Calculations on the reaction Si-O + H2O → Si-OH + H-O of one molecule with one Si-O bond in phosphosilicate glass (PSG) with P:Si = 1:8 (Si$_{32}$P$_4$O$_{74}$ model) (minimum from a search over such bonds) with r²SCAN on r²SCAN+rVV10 geometries (remark: the same calculation in r2SCAN+rVV10 missed its lab check on reaction energies; the glass is a bond-switching model) yield a net reaction energy E$_{rxn}$ (reference: molecule in vacuum and empty glass matrix, negative values favorable) of -0.67 eV. Calculations on the reaction Si2H5* → SiH(SiH3)* + H* (decomposition of an adsorbed fragment; the group's H moves to a surface Si atom that is two bonds from its site, and its Si atom bonds to a surface Si atom that is two bonds from its site) at the two atoms of one dimer (Si-Si2H5 and Si-H) on clean Si(001)-(2×1) apart from the reaction site (surface cell area 2.36 nm²) with r²SCAN+rVV10 (remark: not checked against measurements; a bare dimer is flat rather than buckled in some state; other bonds change too) yield an E$_{rxn}$ of -0.66 eV. With r²SCAN+rVV10, we obtain for the reaction O-H* + Hf(NEtMe)4 → O-Hf(NEtMe)3* + HNEtMe (Hf(NEtMe)4 = tetrakis(ethylmethylamido)hafnium) at a full inhibitor layer of aniline (bound by aniline + OH* → C6H6N* + H2O; 4.2 per nm²), less one molecule per cell, on a-HfO$_2$ with an OH site density of 6.7 sites/nm² (1.19 nm² surface unit cell) (remark: not checked against measurements; a surface atom is drawn up, over an unknown barrier; one patch of a glass that a learned potential made) a reaction energy to the adsorbed products, relative to the separated reactants of -0.43 eV and an overall reaction energy, separated reactants to separated products of 0.61 eV. Calculations on the elementary step CH$_2$* + * → CH* + H* on Ni(111) with rev-vdW-DF2 (remark: not checked against measurements) yield a ΔE$_{rxn}$ (species adsorbed separately) of -0.38 eV. With optB88-vdW//rev-vdW-DF2, we obtain for the reaction CH2C* → CHC* + H* on Rh(111) (remark: not checked against measurements) a ΔE$_{rxn}$ (species adsorbed separately) of 0.46 eV. With HSE06-D3(BJ)//r²SCAN+rVV10, we obtain for the reaction O-H* + MoCp2H2 → O-MoH(C5H5)2* + H2 (MoCp2H2 = bis(cyclopentadienyl)dihydridomolybdenum) at a full inhibitor layer of bis(dimethylamino)dimethylsilane (bound by SiMe2(NMe2)2 + H* → SiC4H12N* + C2H7N; 2.1 per nm²), less one molecule per cell, on a-SiO$_2$ with an OH site density of 4.1 sites/nm² (1.45 nm² surface unit cell) (remark: not checked against measurements; one patch of a glass that a learned potential made; the reference layer relaxed to a lower form; the slab has a lower form) a reaction energy to the adsorbed products, relative to the separated reactants of -0.19 eV and an overall reaction energy, separated reactants to separated products of -0.09 eV. With r²SCAN+rVV10, we obtain for the etch step *OH + *OH → *O + H2O(g) (H2O forming from OH and a neighbouring OH; once the site has reacted with 2 HCl) on bare alpha-Al$_2$O$_3$(0001) (surface unit cell of 1.37 nm²) (remark: not checked against measurements; other bonds change too; the initial surface may have a lower form) a reaction energy to separated products at the most favourable site found of 2.81 eV. Calculations on the reaction MoCl5 → MoCl4* + Cl* at a full inhibitor layer of butanal (bound by butanal → C4H7O* + ½ H2; 3.8 per nm²) on clean ruthenium (0001) surface (1.57 nm² surface unit cell) with optB88-vdW//r²SCAN+rVV10 (remark: not checked against measurements; the inhibitors move aside, over an unknown barrier) yield a reaction energy to the adsorbed products, relative to the separated reactants of -2.08 eV. Calculations on the reaction [CH3O]* + HfCl4 → Cl* + [CH3O]HfCl3 at a full inhibitor layer of trimethoxy(propyl)silane (bound by Si(nPr)(OMe)3 → SiC5H13O2* + CH3O*; 1.7 per nm²) on pristine TiN(100) (1.78 nm² surface unit cell) with r²SCAN+rVV10 (remark: not checked against measurements) yield an overall reaction energy, separated reactants to separated products of -0.50 eV. Calculations on the reaction SiCl2SiCl3* → SiCl3* + SiCl2* on Si-terminated tetragonal MoSi2(112) precovered with 3.2 CH per nm² (1.24 nm² surface supercell) with RPBE//rev-vdW-DF2 (remark: not checked against measurements; the surface itself rearranges) yield a ΔE$_{rxn}$ (species adsorbed separately) of -0.80 eV. Calculations on the reaction iPr-amd* → CH3CH(CH3)NC(CH2)NCH(CH3)CH3* + H* on Si-terminated CoSi2(111) (iPr-amd: N,N'-diisopropylacetamidinate) with RPBE//rev-vdW-DF2 (remark: not checked against measurements) yield a ΔE$_{rxn}$ (species adsorbed separately) of 0.30 eV. Calculations on the surface reaction AlH$_2$* + CuI* ⟶ AlH$_2$I* + Cu* on the Al-terminated (001) slab of θ-phase CuAl$_2$ with RPBE//rev-vdW-DF2 (remark: this method puts whole depositions too far uphill; the surface itself rearranges) yield a ΔE$_{rxn}$ (species adsorbed separately) of 0.37 eV. Calculations on the reaction BuSH → SBu* + H* (by S-H scission; BuSH = butanethiol) on clean TiSi$_2$(001) with the C54 structure (1.57 nm² surface unit cell) with r²SCAN+rVV10 (remark: not checked against measurements; the slab has a lower form) yield a reaction energy to the adsorbed products, relative to the separated reactants of -2.25 eV. Calculations on the etch step *WO + *F → WOF(g) (the W is an adatom, and takes F from the terrace) on W(110) with 0.9 F/nm² on the terrace (surface unit cell of 1.13 nm²) with rev-vdW-DF2//r²SCAN+rVV10 (remark: not checked against measurements; the open-shell product is less sure) yield a ΔE$_{rxn}$ (to separated products) of 5.33 eV and a product desorption energy of 6.35 eV. With PBE0-D3(BJ) on r²SCAN+rVV10 geometries, we obtain for the reaction Zr-O + HCl → Zr-Cl + H-O of one molecule with one Zr-O bond in amorphous phase of ZrO$_2$ (for cleavage of one 1.94 Å bond chosen for its low transition- and final-state energies, with attack on Zr bound to 6 O and the leaving O bridging 2 Zr at 150°) (remark: the same calculation in r2SCAN+rVV10 missed its lab check on reaction energies; a learned potential made the glass; other bonds change too; the search is unsure in glasses with a metal; the molecule falls apart with no barrier; includes a lasting rearrangement of the glass) a net reaction energy E$_{rxn}$ (reference: molecule in vacuum and empty glass matrix, negative values favorable) of -0.58 eV. With rev-vdW-DF2, we obtain for the reaction Ta(CH3)2Cl* → Ta(CH3)Cl* + CH3* on N-terminated ε-TaN(10-11) (remark: this method puts whole depositions too far uphill) a ΔE$_{rxn}$ (species adsorbed separately) of -0.34 eV. With rev-vdW-DF2//r²SCAN+rVV10, we obtain for the reaction [C4H10O3P]H* + HfCl4 → [C4H10O3P]HfCl3* + HCl at a full inhibitor layer of butylphosphonic acid (bound by BuPO3H2 + OH* → PC4H10O3* + H2O; 3.4 per nm²) on a-TiO$_2$ with an OH site density of 4.1 sites/nm² (1.46 nm² surface unit cell) (remark: not checked against measurements; one patch of a glass that a learned potential made) an overall reaction energy, separated reactants to separated products of -0.55 eV. Calculations on the decomposition of surface-bound Ni(CO)$_2$ to surface-bound Ni(CO) and CO on silicon-terminated NiSi$_2$(111) with optB88-vdW//rev-vdW-DF2 (remark: this method puts whole depositions too far uphill) yield a ΔE$_{rxn}$ (species adsorbed separately) of 0.51 eV. Calculations on the process MoO2(NH2)Br2(a) → MoO2(HBr)(NH)Br(a) on a β-Mo2N(001) slab terminated by Mo/N with optB88-vdW//rev-vdW-DF2 (remark: this method puts whole depositions too far uphill) yield a ΔE$_{rxn}$ (species adsorbed separately) of 1.59 eV. With r²SCAN on r²SCAN+rVV10 geometries, we obtain for the reaction Si-O + NH3 → Si-NH2 + H-O of one molecule with one Si-O bond in a-SiO$_2$ with OH:Si = 1:6 (Si$_{36}$O$_{75}$H$_6$ cell) (at a typical Si–O–Si linkage of 134°, breaking bond 1.61 Å, target Si bonded to 4 O, leaving O to 2 Si) (remark: the same calculation in r2SCAN+rVV10 missed its lab check on reaction energies; the glass is a bond-switching model) a net reaction energy E$_{rxn}$ (reference: molecule in vacuum and empty glass matrix, negative values favorable) of 1.27 eV. With r²SCAN+rVV10//rev-vdW-DF2, we obtain for the reaction CH3NH2* → CH3NH* + H* on Si-terminated Mo3Si(110) (remark: not checked against measurements) a ΔE$_{rxn}$ (species adsorbed separately) of 0.14 eV. With r²SCAN+rVV10, we obtain for the reaction RuCp2 → C10H9Ru* + H* (by C-H scission; RuCp2 = bis(cyclopentadienyl)ruthenium) on amorphous WO3 with 4.1 OH per nm² (a model of tungsten's native oxide) (1.46 nm² cell) (remark: not checked against measurements; one patch of a glass that a learned potential made) a reaction energy to the adsorbed products, relative to the separated reactants of 0.23 eV. Calculations on the splitting of an adsorbed CCCC molecule into 2 C2 adspecies on Al/Rh-terminated RhAl(110) with optB88-vdW//rev-vdW-DF2 (remark: not checked against measurements) yield a ΔE$_{rxn}$ (species adsorbed separately) of -0.53 eV. Calculations on the reaction O-H* + InEt3 → O-InEt2* + C2H6 (first ligand exchange) on hydroxylated rutile SnO2(110), with 4.7 terminal OH and 4.7 bridging OH per nm² (1.29 nm² cell) with HSE06-D3(BJ)//r²SCAN+rVV10 (remark: not checked against measurements; sensitive to the slab's thickness) yield a reaction energy at the most stable site found, from separated reactants to separated products of -2.36 eV. With PBE0-D3(BJ) on r²SCAN+rVV10 geometries, we obtain for the reaction Si-N + NH3 → Si-NH2 + H-N of one molecule with one Si-N bond in a-SiOCN (11 at.% H, Si$_{40}$O$_{40}$N$_{18}$C$_{10}$H$_{14}$ supercell) (mean value for 3 representative bonds) (remark: the same calculation in r2SCAN+rVV10 missed its lab check on reaction energies; the glass is a bond-switching model; at some sites the attacked bond doesn't fully break) a net reaction energy E$_{rxn}$ (reference: molecule in vacuum and empty glass matrix, negative values favorable) of 1.38 eV. With rev-vdW-DF2, we obtain for CH$_3$N(a) → CH$_2$N(a) + H(a) on CoAl(110)-Al/Co (remark: not checked against measurements) a ΔE$_{rxn}$ (species adsorbed separately) of -0.45 eV. Calculations on the surface reaction AlH(CH$_3$)$_2$_ads → AlH(CH$_3$)_ads + CH$_3$_ads at the Al/Ni-terminated (110) surface of NiAl with optB88-vdW//rev-vdW-DF2 (remark: this method puts whole depositions too far uphill) yield a ΔE$_{rxn}$ (species adsorbed separately) of 0.39 eV. Calculations on the reaction Et2S → C2H5S* + C2H5* (Et2S = diethyl sulfide) on clean molybdenum (110) surface (1.12 nm² surface unit cell) with optB88-vdW//r²SCAN+rVV10 (remark: not checked against measurements) yield a reaction energy to the adsorbed products, relative to the separated reactants of -3.17 eV. Calculations on the reaction N-H* + HfCp(OMe)3 → N-Hf(OMe)3* + CpH (HfCp(OMe)3 = (cyclopentadienyl)trimethoxohafnium) on amorphous Si$_3$N$_4$ with surface densities of 4.3 NH$_2$ and 4.3 NH per nm² (1.16 nm² surface unit cell) with rev-vdW-DF2//r²SCAN+rVV10 (remark: not checked against measurements; its edge-sharing tetrahedra may be unusually reactive; one patch of a glass that a learned potential made; the slab has a lower form) yield a reaction energy to the adsorbed products, relative to the separated reactants of -0.89 eV, an overall reaction energy, separated reactants to separated products of -0.32 eV and a desorption energy of the gaseous by-product of 0.58 eV. Calculations on the reaction Ta(Cp)* → Ta(cyclo[CCHCHCHCH])* + H* on Si-terminated TaSi2(10-12) with r²SCAN+rVV10//rev-vdW-DF2 (remark: this method puts whole depositions too far uphill) yield a ΔE$_{rxn}$ (species adsorbed separately) of 0.19 eV. With optB88-vdW//rev-vdW-DF2, we obtain for the reaction cyclo[C(CHC)CCHCHCH]* → cyclo[CCCHCHCH]* + CHC* on Al-terminated RuAl(100) (remark: not checked against measurements) a ΔE$_{rxn}$ (species adsorbed separately) of 0.12 eV. With RPBE//rev-vdW-DF2, we obtain for CHCHCHCHC* + O* → CCHCHCHC* + OH* on Ir(111) (remark: not checked against measurements) a ΔE$_{rxn}$ (species adsorbed separately) of -0.05 eV.